First-principles data

Task: estimate the r2SCAN result for Sn2S3Te (P1).
Answer: near-Fermi-level density of states (DOS, window half-width ≈ 0.4 eV) 0.148 states/eV per atom

Task: estimate the r2SCAN result for CaZnAl intermetallic (No. 12).
Answer: near-Fermi-level density of states (DOS, window half-width ≈ 0.4 eV) 0.430 states/eV per atom

Q: What does HSE06 give for a neutral Ti-on-Zn antisite in Zr4TiZn (Cmmm) (36-atom cell)?
A: The near-Fermi-level density of states (DOS, window half-width ≈ 0.4 eV) is 0.935 states/eV per atom.

Task: estimate the HSE12 result for a neutral Ni vacancy in Mo2NiAl5 (P4/mmm) (32-atom cell).
Answer: near-Fermi-level density of states (DOS, window half-width ≈ 0.4 eV) 0.109 states/eV per atom, DOS spin polarization near E_F 9.53 %, total spin moment m_s of the cell 2.05 Bohr magnetons and highest spin moment of any atom 0.924 Bohr magnetons

Task: estimate the PBEsol result for a Ga substitutional on In in YScInAl intermetallic (No. 99) (on 1 of 8 sublattice sites).
Answer: near-Fermi-level density of states (DOS, window half-width ≈ 0.4 eV) 0.595 states/eV per atom

Q: What does MVS give for Fe substituting for Mn in MnCo2 (Fd-3m) (1 in 8)?
A: The near-Fermi-level density of states (DOS, window half-width ≈ 0.4 eV) is 0.807 states/eV per atom, the DOS spin polarization near E_F is -66.41 %, the total spin moment m_s of the cell is 57.98 Bohr magnetons and the highest spin moment of any atom is 3.630 Bohr magnetons.

Q: What does SCAN+rVV10 give for Hf substituting for Sb in famatinite Cu3SbS4 (I-42m) (1 in 4)?
A: The near-Fermi-level density of states (DOS, window half-width ≈ 0.4 eV) is 0.378 states/eV per atom.

Task: estimate the optB86b-vdW result for a neutral As monovacancy (site 2 of 4) in Zr₃TiAs₄ (zirconium titanium arsenide) (No. 156) (32-atom supercell).
Answer: near-Fermi-level density of states (DOS, window half-width ≈ 0.4 eV) 0.492 states/eV per atom

Task: estimate the PBEsol result for a neutral Ni monovacancy (site 1 of 2) in NbNi₄Al₅ intermetallic (No. 123) (40-atom supercell).
Answer: near-Fermi-level density of states (DOS, window half-width ≈ 0.4 eV) 0.419 states/eV per atom

Task: estimate the PBEsol result for a neutral La monovacancy in La₆SnO₁₂ (lanthanum tin oxide) (No. 148) (38-atom supercell).
Answer: near-Fermi-level density of states (DOS, window half-width ≈ 0.4 eV) 1.050 states/eV per atom

Q: What does LDA give for gamma-trititanium pentaoxide?
A: The near-Fermi-level density of states (DOS, window half-width ≈ 0.4 eV) is 0.708 states/eV per atom.

Task: estimate the PBEsol result for LaIrGe₂Si (No. 107).
Answer: near-Fermi-level density of states (DOS, window half-width ≈ 0.4 eV) 0.322 states/eV per atom